Computed values

Crystal; Symmetry; System; Functional; Work function [eV]
CsCl-type CaPd; Pm-3m; (111) surface; r2SCAN; 3.10
Sn5SbTe4; I4/mmm; (001) surface; r²SCAN+rVV10; 4.50